Computed values

Calculations on AcBO3 [Pnma] with r2SCAN yield a me*[100] of 0.35 m_0, an electron mass parallel to the b-axis of 0.52 m_0 and a me*[001] of 0.66 m_0.
With r²SCAN+rVV10, we obtain for rubidium germanium chloride (RbGeCl3) [P21/m] an effective mass of conduction electrons along a direction inclined 12° to the reciprocal lattice vector a* of 1.2 m_0, an electron mass parallel to the b-axis of 2.2 m_0 and an effective mass of electrons at an angle of 12° to the crystallographic c axis of 2.9 m_0.
Calculations on C8H10O5 [P21] with r²SCAN+rVV10 yield an electron effective mass m* parallel to the reciprocal axis a* of 7.9 m_0, an electron mass parallel to the b-axis of 8.8 m_0 and a me*[001] of 18 m_0.
With r²SCAN+U+rVV10, we obtain for CrN6H18I7 [C2/m] an electron effective mass m* parallel to the reciprocal axis a* of 2.0 m_0, a me*[001] of 4.7 m_0 and an electron mass parallel to the b-axis of 21 m_0.
Calculations on lithium yttrium bromide (Li3YBr6) [C2] with r²SCAN+rVV10 yield an effective mass of conduction electrons along a direction inclined 4° to the reciprocal lattice vector a* of 1.4 m_0, an electron mass parallel to the b-axis of 1.5 m_0 and an effective mass of electrons at an angle of 4° to the crystallographic c axis of 1.6 m_0.
With r2SCAN, we obtain for Ca3Sn2O7 [Cmc21] a me*[001] of 0.40 m_0, an electron mass parallel to the b-axis of 0.43 m_0 and a me*[100] of 0.58 m_0.
With r²SCAN+rVV10, we obtain for C8H12BClN4Se2Zn [P-1] an electron effective mass me* at 17° to [1−10] of 1.2 m_0, an electron effective mass me* at 13° to [110] of 2.0 m_0 and an electron effective mass at 7° from the normal to the ab plane of 9.9 m_0.
Calculations on C16H20S2 [C2221] with r²SCAN+rVV10 yield an electron mass parallel to the b-axis of 1.9 m_0, a me*[100] of 4.4 m_0 and a me*[001] of 9.0 m_0.
With r2SCAN, we obtain for Pr2Be2SiO7 [P-421m] an in-plane electron effective mass m*ab of 0.86 m_0 and a me*[001] of 1.0 m_0.
With r2SCAN, we obtain for YSbO4 [C2/c] an effective mass of electrons at an angle of 2° to the crystallographic c axis of 0.36 m_0, an electron mass parallel to the b-axis of 0.46 m_0 and an effective mass of conduction electrons along a direction inclined 2° to the reciprocal lattice vector a* of 0.50 m_0.
Calculations on calcium dichromate (CaCr2O7) [P21] with r2SCAN yield an out-of-plane (⊥ ab) electron effective mass m* of 12 m_0, an electron mass parallel to the b-axis of 17 m_0 and a me*[100] of 49 m_0.
Calculations on C19H16BrOP [P21] with r²SCAN+rVV10 yield a [10−1]-direction electron mass of 4.4 m_0, an electron mass parallel to the b-axis of 9.7 m_0 and an effective mass of conduction electrons along a direction inclined 29° to the reciprocal lattice vector a* of 48 m_0.
Calculations on K2Li2SnTe4 [Fmm2] with r²SCAN+rVV10 yield an electron mass parallel to the b-axis of 0.45 m_0, a me*[100] of 0.46 m_0 and a me*[001] of 0.62 m_0.
Calculations on AuAlS2 [P63/mmc] with r2SCAN yield an in-plane electron effective mass m*ab of 0.34 m_0 and a me*[001] of 0.28 m_0.
With r²SCAN+rVV10, we obtain for Ca2Br3Cl [P-3m1] an in-plane electron effective mass m*ab of 0.82 m_0 and a me*[001] of 2.2 m_0.
Calculations on LaGdCu2O2Te2 [P4mm] with r2SCAN yield an in-plane electron effective mass m*ab of 5.5 m_0 and a me*[001] of 1.7 m_0.
With r²SCAN+rVV10, we obtain for C18H12F2O6 [P21/c] an electron mass parallel to the b-axis of 1.4 m_0 and an effective mass of electrons at an angle of 14° to the crystallographic c axis of 29 m_0.
With r²SCAN+rVV10, we obtain for Rb3ScPu2S6 [C2/m] an electron mass parallel to the b-axis of 14 m_0.
With r²SCAN+rVV10, we obtain for Si2Se3S [Cm] a me* at 4° from a of 0.53 m_0, an electron effective mass at 4° from the normal to the ab plane of 0.65 m_0 and an electron mass parallel to the b-axis of 2.5 m_0.
Calculations on ZnMnGeO4 [Pnma] with r²SCAN+U yield a me*[001] of 0.31 m_0, an electron mass parallel to the b-axis of 0.34 m_0 and a me*[100] of 0.37 m_0.
Calculations on Fr3Cu3As2 [R-3m] with r²SCAN+rVV10 yield an in-plane electron effective mass m*ab of 0.48 m_0 and a me*[001] of 0.40 m_0.
With r²SCAN+U+rVV10, we obtain for NiRh2F11 [Iba2] a me*[100] of 4.1 m_0, an electron mass parallel to the b-axis of 25 m_0 and a me*[001] of 41 m_0.
Calculations on RbHg5Br11 [C2/m] with r²SCAN+rVV10 yield an electron effective mass at 4° from the normal to the ab plane of 0.22 m_0, an electron mass parallel to the b-axis of 0.53 m_0 and a me* at 4° from a of 0.63 m_0.
With r²SCAN+U, we obtain for MgNiCo2O6 [P-1] a me* at 7° from a of 5.7 m_0, an electron effective mass me* at 16° to [011] of 11 m_0 and an electron effective mass me* at 17° to [01−1] of 22 m_0.
Calculations on Rb2Cd2TeO6 [C2/m] with r2SCAN yield an electron effective mass at 4° from the normal to the ab plane of 0.50 m_0 and an electron mass transverse to that direction of 0.34 m_0.
Calculations on C18H9BBrF2N3 [P-1] with r²SCAN+rVV10 yield an electron effective mass me* at 20° to [011] of 2.5 m_0, an electron effective mass me* at 9° to [1−10] of 8.7 m_0 and an electron effective mass me* at 18° to [11−1] of 27 m_0.
With r2SCAN, we obtain for KAlGeO4 [P63] an in-plane electron effective mass m*ab of 0.47 m_0 and a me*[001] of 0.50 m_0.
With r²SCAN+rVV10, we obtain for RbYSnCl6 [P312] an in-plane electron effective mass m*ab of 2.7 m_0 and a me*[001] of 3.1 m_0.
Calculations on monoclinic sodium azide with r2SCAN yield an electron effective mass at 2° from the normal to the ab plane of 0.50 m_0, a me* at 2° from a of 2.2 m_0 and an electron mass parallel to the b-axis of 2.6 m_0.
With r2SCAN, we obtain for NaPtPuO6 [P-31c] an in-plane electron effective mass m*ab of 4.0 m_0 and a me*[001] of 29 m_0.
Calculations on K2MnH5 [P4/mmm] with r2SCAN yield an in-plane electron effective mass m*ab of 0.89 m_0 and a me*[001] of 16 m_0.
Calculations on C6H16GeI2P2 [P-1] with r²SCAN+rVV10 yield an electron effective mass me* at 16° to [101] of 0.53 m_0, an electron effective mass me* at 20° to [1−10] of 1.4 m_0 and an electron effective mass me* at 29° to [11−1] of 3.1 m_0.